Simulation summary

When an Ag₂GeS₃(100) slab (Cmc2₁, orthorhombic) (top layer AgS, then GeS, from the bulk band edges) is calculated with r²SCAN, the electron affinity χ is 4.81 eV. We ran HSE06 on an Ag₂B₂Se₃S(001) slab (C2, monoclinic) (top layer a half layer of S, then B, from the bulk band edges) and found that its electron affinity χ is 3.64 eV. We ran r²SCAN on the (001) facet of strontium zirconium oxide (Sr₃Zr₂O₇) (I4/mmm, tetragonal) (top layer O, then Sr, from the bulk band edges) and found that its electron affinity χ is 0.72 eV. When the (112̄) facet of CaScO(AsO₄) (C2/c, monoclinic) (top layer O, then O and O, from the bulk band edges) is calculated with r²SCAN, the electron affinity χ is 4.17 eV. When the (100) facet of cadmium zinc sulfide (CdZnS₂) (P4̄m2, tetragonal) (top layer ZnS, then CdS, from the bulk band edges) is calculated with HSE06, the electron affinity χ is 4.17 eV. We ran r2SCAN+U on the (110) facet of gadolinium nickel oxide (Gd₂NiO₄) (I4/mmm, tetragonal) (top layer a half layer of O, then Gd₂NiO₂, from the bulk band edges) and found that its electron affinity χ is 3.20 eV. When a Ni(N₂H₅)₂(SO₄)₂(001) slab (P1̄, triclinic) (top layer H, then H and 2 O, from the bulk band edges) is calculated with HSE06, the electron affinity χ is 1.41 eV. We ran r2SCAN+rVV10 on a Sb₂Se₃(201̄) slab (C2/m, monoclinic) (top layer Se, then Sb, from the bulk band edges) and found that its electron affinity χ is 4.24 eV. Experiment gives Sb2Se3 (Pnma) an electron affinity of 4.15 eV. We ran HSE06 on a KSi₂P₃(111̄) slab (C2/c, monoclinic) (top layer Si, then 2 P and 2 P, from the bulk band edges) and found that its electron affinity χ is 3.67 eV. When the (101̄0) facet of potassium iridium fluoride (K₂IrF₆) (P3̄m1, trigonal) (top layer KF, then 2 F, from the bulk band edges) is calculated with HSE06, the electron affinity χ is 4.12 eV. We ran HSE06 on a beta-CaAlF₅(104̄) slab (top layer 2 F, then CaAlF, from the bulk band edges) and found that its electron affinity χ is 0.24 eV. When the (011̄) facet of indium tin oxide (In₄Sn₃O₁₂) (P1, triclinic) (top layer 2 O, then O, 2 O and InO, from the bulk band edges) is calculated with r²SCAN, the electron affinity χ is 5.59 eV. We ran HSE06 on a NaAuS₄O₁₄(010) slab (P2₁/c, monoclinic) (top layer O, then O, S and 2 O, from the bulk band edges) and found that its electron affinity χ is 6.65 eV. When the (10-11) surface of SrAg2S2 (P-3m1) (ending in Ag over S, from the bulk band edges) is calculated with r²SCAN, the electron affinity χ is 3.44 eV. We ran r²SCAN on the (100) facet of magnesium zinc fluoride (MgZn₃F₈) (Cm, monoclinic) (top layer F, then Zn and F, from the bulk band edges) and found that its electron affinity χ is 3.58 eV. We ran r2SCAN+rVV10 on an AgInTeSe(110) slab (Cc, monoclinic) (top layer Ag, then Te, from the bulk band edges) and found that its electron affinity χ is 4.88 eV. We ran r²SCAN on the (100) facet of laurionite (Pb(OH)Cl) (top layer PbH, then O, from the bulk band edges) and found that its electron affinity χ is 1.79 eV. When the (001) facet of rubidium manganese chloride (Rb₃Mn₂Cl₇) (I4/mmm, tetragonal) (top layer Cl, then Rb, from the bulk band edges) is calculated with HSE06, the electron affinity χ is 0.83 eV. When the (100) facet of barium indium oxide (Ba₄In₆O₁₃) (Iba2, orthorhombic) (top layer a half layer of O, then O, from the bulk band edges) is calculated with r²SCAN, the electron affinity χ is 4.53 eV. We ran HSE06 on a La₆NiGe₂S₁₄(101̄0) slab (P3, trigonal) (top layer S, then S and La, from the bulk band edges) and found that its electron affinity χ is 3.57 eV. We ran HSE06 on the (110) facet of magnesium tantalum oxide (Mg₃Ta₂O₈) (C2/c, monoclinic) (top layer 2 O, then Mg, from the bulk band edges) and found that its electron affinity χ is 2.03 eV. We ran HSE06 on the (101̄) facet of bismuth scandium sulfide (BiSc₃S₆) (P2₁/m, monoclinic) (top layer S, then Sc, from the bulk band edges) and found that its electron affinity χ is 3.89 eV. When the (100) surface of LaNiSb (F-43m) (ending in half a plane of Ni over LaSb, from the bulk band edges) is calculated with HSE06, the electron affinity χ is 3.03 eV. We ran HSE06 on the (211) facet of copper indium oxide (Cu₂InO₄) (I4₁/a, tetragonal) (top layer Cu, then O, from the bulk band edges) and found that its electron affinity χ is 4.89 eV.